{"formula": "AuSbF6", "sg": "P-1, No. 2", "xc": "r2SCAN meta-GGA", "elastic constant (C45) [GPa]": -2.0, "elastic constant (C46) [GPa]": 1.4, "elastic constant (C56) [GPa]": 4.5}
{"formula": "Te3SeO8", "sg": "P-1, No. 2", "xc": "r2SCAN+rVV10", "elastic constant (C11) [GPa]": 67.2, "elastic constant (C12) [GPa]": 33.9, "elastic constant (C13) [GPa]": 27.2, "elastic constant (C22) [GPa]": 83.6, "elastic constant (C23) [GPa]": 20.0, "elastic constant (C33) [GPa]": 83.9}
{"formula": "C8H16Ba2O14", "sg": "P-1, No. 2", "xc": "r2SCAN+rVV10", "elastic constant (C24) [GPa]": -7.9, "elastic constant (C25) [GPa]": 1.1, "elastic constant (C26) [GPa]": -2.2, "elastic constant (C34) [GPa]": 5.7, "elastic constant (C35) [GPa]": -1.2, "elastic constant (C36) [GPa]": 0.8}
{"formula": "Cu2MgV2O8", "sg": "P21/c, No. 14", "xc": "r2SCAN meta-GGA", "elastic constant (C11) [GPa]": 220, "elastic constant (C12) [GPa]": 76.4, "elastic constant (C13) [GPa]": 67.1, "elastic constant (C22) [GPa]": 149, "elastic constant (C23) [GPa]": 77.3, "elastic constant (C33) [GPa]": 125}
{"formula": "Nb5Rh6Ga", "sg": "Immm, No. 71", "xc": "r2SCAN meta-GGA", "elastic constant (C44) [GPa]": 115, "elastic constant (C55) [GPa]": 118, "elastic constant (C66) [GPa]": 105}
{"formula": "V3As2", "sg": "P4/m", "xc": "r2SCAN meta-GGA", "elastic constant (C11) [GPa]": 235, "elastic constant (C12) [GPa]": 73.8, "elastic constant (C13) [GPa]": 54.9, "elastic constant (C33) [GPa]": 153, "elastic constant (C44) [GPa]": 86.0, "elastic constant (C66) [GPa]": 84.0}
{"formula": "Hf2ZrB6", "sg": "P6/mmm", "xc": "r2SCAN meta-GGA", "elastic constant (C11) [GPa]": 607, "elastic constant (C12) [GPa]": 59.8, "elastic constant (C13) [GPa]": 122, "elastic constant (C33) [GPa]": 455, "elastic constant (C44) [GPa]": 265}
{"formula": "Li5NbO5", "sg": "C2/m, No. 12", "xc": "r2SCAN meta-GGA", "elastic constant (C46) [GPa]": 9.9}
{"formula": "Ba3RhPd", "sg": "P21/m, No. 11", "xc": "r2SCAN meta-GGA", "elastic constant (C46) [GPa]": 1.2}
{"formula": "Y6As2TeS3", "sg": "C2/m, No. 12", "xc": "r2SCAN meta-GGA", "elastic constant (C46) [GPa]": -11.7}
{"formula": "Ag2CoV2S6", "sg": "C2/m, No. 12", "xc": "r2SCAN meta-GGA", "elastic constant (C11) [GPa]": 173, "elastic constant (C12) [GPa]": 34.6, "elastic constant (C13) [GPa]": 38.4, "elastic constant (C22) [GPa]": 129, "elastic constant (C23) [GPa]": 27.6, "elastic constant (C33) [GPa]": 104}
{"formula": "cubic Pb2MgTeO6", "xc": "r2SCAN meta-GGA", "elastic constant (C11) [GPa]": 223, "elastic constant (C12) [GPa]": 93.0, "elastic constant (C44) [GPa]": 76.7}
{"formula": "MgZr3Ti", "sg": "C2/m, No. 12", "xc": "r2SCAN meta-GGA", "elastic constant (C46) [GPa]": -2.7}
{"formula": "Ca2ZrMoO6", "sg": "P-1, No. 2", "xc": "r2SCAN+U", "elastic constant (C45) [GPa]": 3.3, "elastic constant (C46) [GPa]": -4.9, "elastic constant (C56) [GPa]": 5.7}
{"formula": "Y2CrAuC", "sg": "P4/mmm, No. 123", "xc": "r2SCAN meta-GGA", "elastic constant (C11) [GPa]": 207, "elastic constant (C12) [GPa]": 35.3, "elastic constant (C13) [GPa]": 47.9, "elastic constant (C33) [GPa]": 281, "elastic constant (C44) [GPa]": 49.8, "elastic constant (C66) [GPa]": 48.6}
{"formula": "InSb3F18", "sg": "P-3c1, No. 165", "xc": "r2SCAN+rVV10", "elastic constant (C11) [GPa]": 44.6, "elastic constant (C12) [GPa]": 12.7, "elastic constant (C13) [GPa]": 12.0, "elastic constant (C33) [GPa]": 51.8, "elastic constant (C44) [GPa]": 14.1, "elastic constant (C14) [GPa]": -0.2}
{"formula": "BaPt2Cd4", "sg": "P42/mnm, No. 136", "xc": "r2SCAN meta-GGA", "elastic constant (C11) [GPa]": 102, "elastic constant (C12) [GPa]": 58.0, "elastic constant (C13) [GPa]": 65.7, "elastic constant (C33) [GPa]": 121, "elastic constant (C44) [GPa]": 29.5, "elastic constant (C66) [GPa]": 26.7}
{"formula": "Nb2Mn3Fe", "sg": "C2, No. 5", "xc": "r2SCAN meta-GGA", "elastic constant (C11) [GPa]": 242, "elastic constant (C12) [GPa]": 77.6, "elastic constant (C13) [GPa]": 51.8, "elastic constant (C22) [GPa]": 248, "elastic constant (C23) [GPa]": 66.0, "elastic constant (C33) [GPa]": 260}
{"formula": "LaY2N3", "sg": "C2/m, No. 12", "xc": "r2SCAN meta-GGA", "elastic constant (C46) [GPa]": -2.4}
{"formula": "C18H12ClCu2N4O2", "sg": "Ama2, No. 40", "xc": "r2SCAN+rVV10", "elastic constant (C44) [GPa]": 1.6, "elastic constant (C55) [GPa]": 11.0, "elastic constant (C66) [GPa]": 1.7}
{"formula": "Ca3Ag3AsP2", "sg": "P-62m, No. 189", "xc": "r2SCAN meta-GGA", "elastic constant (C11) [GPa]": 124, "elastic constant (C12) [GPa]": 38.6, "elastic constant (C13) [GPa]": 45.9, "elastic constant (C33) [GPa]": 132, "elastic constant (C44) [GPa]": 46.6}
{"formula": "SrRh2Ga", "sg": "R-3m, No. 166", "xc": "r2SCAN meta-GGA", "elastic constant (C11) [GPa]": 180, "elastic constant (C12) [GPa]": 74.3, "elastic constant (C13) [GPa]": 76.5, "elastic constant (C33) [GPa]": 184, "elastic constant (C44) [GPa]": 32.1, "elastic constant (C14) [GPa]": 8.4}
{"formula": "SrBiO2(NO3)", "sg": "Cm", "xc": "r2SCAN meta-GGA", "elastic constant (C44) [GPa]": 19.7, "elastic constant (C55) [GPa]": 17.2, "elastic constant (C66) [GPa]": 19.6, "elastic constant (C15) [GPa]": -3.5, "elastic constant (C25) [GPa]": 0.0, "elastic constant (C35) [GPa]": 1.6}
{"formula": "SrCaLa2Ni", "sg": "P4/mmm, No. 123", "xc": "r2SCAN meta-GGA", "elastic constant (C11) [GPa]": 48.0, "elastic constant (C12) [GPa]": 30.0, "elastic constant (C13) [GPa]": 16.1, "elastic constant (C33) [GPa]": 48.2, "elastic constant (C44) [GPa]": 14.2, "elastic constant (C66) [GPa]": 14.1}
{"formula": "CsSb2Se4", "sg": "P-1, No. 2", "xc": "r2SCAN+rVV10", "elastic constant (C45) [GPa]": -2.7, "elastic constant (C46) [GPa]": 4.1, "elastic constant (C56) [GPa]": -2.7}
{"formula": "TiNbCu2Si4", "sg": "P4mm, No. 99", "xc": "r2SCAN meta-GGA", "elastic constant (C11) [GPa]": 288, "elastic constant (C12) [GPa]": 117, "elastic constant (C13) [GPa]": 94.3, "elastic constant (C33) [GPa]": 241, "elastic constant (C44) [GPa]": 132, "elastic constant (C66) [GPa]": 143}
{"formula": "BaAg5Al7", "sg": "Imm2, No. 44", "xc": "r2SCAN meta-GGA", "elastic constant (C11) [GPa]": 157, "elastic constant (C12) [GPa]": 54.6, "elastic constant (C13) [GPa]": 48.2, "elastic constant (C22) [GPa]": 153, "elastic constant (C23) [GPa]": 22.6, "elastic constant (C33) [GPa]": 153}
{"formula": "PtSn4", "sg": "P4/nbm, No. 125", "xc": "r2SCAN meta-GGA", "elastic constant (C11) [GPa]": 119, "elastic constant (C12) [GPa]": 45.0, "elastic constant (C13) [GPa]": 57.0, "elastic constant (C33) [GPa]": 77.9, "elastic constant (C44) [GPa]": 17.6, "elastic constant (C66) [GPa]": 33.4}
{"formula": "ordered FeAs0.5P0.5", "sg": "Pmc21, No. 26", "xc": "r2SCAN meta-GGA", "elastic constant (C11) [GPa]": 201, "elastic constant (C12) [GPa]": 62.1, "elastic constant (C13) [GPa]": 47.2, "elastic constant (C22) [GPa]": 255, "elastic constant (C23) [GPa]": 70.2, "elastic constant (C33) [GPa]": 272}
{"formula": "ThSi", "sg": "Pnma", "xc": "r2SCAN meta-GGA", "elastic constant (C44) [GPa]": 11.9, "elastic constant (C55) [GPa]": 58.7, "elastic constant (C66) [GPa]": 83.2}
{"formula": "Ca2NiTaO6", "sg": "P21/m", "xc": "r2SCAN+U", "elastic constant (C44) [GPa]": 96.4, "elastic constant (C55) [GPa]": 25.3, "elastic constant (C66) [GPa]": 85.2, "elastic constant (C15) [GPa]": 0.7, "elastic constant (C25) [GPa]": -8.9, "elastic constant (C35) [GPa]": 17.0}
{"formula": "Zr4AsTe5", "sg": "C2/m, No. 12", "xc": "r2SCAN+rVV10", "elastic constant (C46) [GPa]": -6.6}